DFT results

We ran r2SCAN+U on FeTiO3 (space group No. 63) and found that its theoretical minimum direct energy gap is 1.98 eV.

When Cs3AlGe2O7 (space group No. 15) is calculated with HSE06, the theoretical minimum direct energy gap is 5.31 eV and the theoretical band gap in the presence of spin-orbit coupling is 5.30 eV.

We ran HSE06 on CdSbCl (space group No. 46) and found that its theoretical minimum direct energy gap is 0.84 eV, its theoretical band gap in the presence of spin-orbit coupling is 0.66 eV and its theoretical min. direct gap (incl. SOC) is 0.80 eV.

We ran HSE06 on C16H10O6 (space group No. 14) and found that its theoretical minimum direct energy gap is 4.62 eV and its theoretical band gap in the presence of spin-orbit coupling is 4.57 eV.

When C16H6F10N2 (space group P-1) is calculated with HSE06, the theoretical minimum direct energy gap is 3.57 eV and the theoretical band gap in the presence of spin-orbit coupling is 3.46 eV.

When Ba3Ga2HfO8 (space group No. 164) is calculated with HSE06, the theoretical minimum direct energy gap is 5.47 eV, the theoretical band gap in the presence of spin-orbit coupling is 5.43 eV and the theoretical min. direct gap (incl. SOC) is 5.44 eV.

We ran HSE06 on C7H14ClNS2Sn (space group No. 2) and found that its theoretical minimum direct energy gap is 4.55 eV, its theoretical band gap in the presence of spin-orbit coupling is 4.54 eV and its theoretical min. direct gap (incl. SOC) is 4.54 eV.

We ran HSE06 on Na5GeAs3 (space group No. 14) and found that its theoretical minimum direct energy gap is 1.27 eV and its theoretical band gap in the presence of spin-orbit coupling is 1.23 eV.

We ran HSE06 on K2HgReCl8 (space group No. 10) and found that its theoretical minimum direct energy gap is 2.86 eV.

When KCdAsBr6 (space group No. 149) is calculated with HSE06, the theoretical minimum direct energy gap is 3.80 eV, the theoretical band gap in the presence of spin-orbit coupling is 3.64 eV and the theoretical min. direct gap (incl. SOC) is 3.66 eV.

When Co2TaS3 (space group P21/m) is calculated with HSE06, the theoretical minimum direct energy gap is 0.33 eV.

When Mn2CrNpO8 (space group No. 35) is calculated with HSE06, the theoretical minimum direct energy gap is 2.00 eV.

When Tl2Ni3PdSe6 (space group No. 164) is calculated with HSE06, the theoretical minimum direct energy gap is 0.75 eV, the theoretical band gap in the presence of spin-orbit coupling is 0.59 eV and the theoretical min. direct gap (incl. SOC) is 0.69 eV.

We ran r2SCAN on Fr2Cu3SnF12 (space group R-3m) and found that its theoretical minimum direct energy gap is 1.27 eV and its theoretical band gap in the presence of spin-orbit coupling is 1.24 eV.

When K2MgHfSe4 (space group No. 10) is calculated with HSE06, the theoretical minimum direct energy gap is 1.79 eV, the theoretical band gap in the presence of spin-orbit coupling is 1.64 eV and the theoretical min. direct gap (incl. SOC) is 1.64 eV.

We ran HSE06 on Ba4TeSeS2 (space group No. 10) and found that its theoretical minimum direct energy gap is 2.53 eV, its theoretical band gap in the presence of spin-orbit coupling is 2.35 eV and its theoretical min. direct gap (incl. SOC) is 2.35 eV.